First-principles data

AgIn2 [P63/mmc] / SOGGA / density of states within about 0.4 eV of the Fermi level: 0.354 states/eV per atom
orthorhombic Zr2Hf2C3S [Cmmm], 1 + 1 superlattice / r²SCAN / formation energy: -1.2 eV per atom
LaLuV2O8 [P2/c], 2 + 2 superlattice / GGA-PBEsol / formation energy: -3.1 eV per atom
CuSF [C2/m] / r²SCAN+D3(BJ) / density of states within about 0.4 eV of the Fermi level: 0.495 states/eV per atom
L12 Ir3Nb / LAK / density of states within about 0.4 eV of the Fermi level: 0.364 states/eV per atom
rhombohedral CrCu2SbTe4 [R-3m], 1 + 1 superlattice / r²SCAN / largest spin moment on one atom: 3.405 μB
tetragonal ordered Ba0.5Sr0.5MgCoGa2 [P4/mmm], 1 + 1 superlattice / GGA-PBEsol / density of states within about 0.4 eV of the Fermi level: 0.559 states/eV per atom / shear modulus (Hill average): 38.99 GPa / Young's modulus (Hill average): 97.46 GPa / elastic constant C11: 179.2 GPa / elastic constant C12: 16.76 GPa / elastic constant C13: 11.29 GPa
rhombohedral Zn5CdS6 [R3] / DFT-LDA (remark: doubtful: it includes the strain energy of another functional's geometry) / formation energy: -0.8 eV per atom
CaF2-type nickel disilicide / HISS / Poisson's ratio (Hill average): 0.349 / longitudinal speed of sound in a polycrystal: 7.149 km/s / transverse speed of sound in a polycrystal: 3.446 km/s / elastic Debye temperature: 493.7 K
TaTiCo2Pt2Al2 [P2/m], 2 + 2 superlattice / r²SCAN / density: 11.70 g/cm³ / mean distance to the nearest neighbour: 2.568 Å / lattice constant a: 5.549 Å / lattice constant b: 3.650 Å / lattice constant c: 11.09 Å / β of the conventional cell: 90.03 °
Zn2C [Fm-3m] / r²SCAN / bulk modulus: 146 GPa
hexagonal In2NiAg [P-6m2] / HSE12 / density of states within about 0.4 eV of the Fermi level: 0.353 states/eV per atom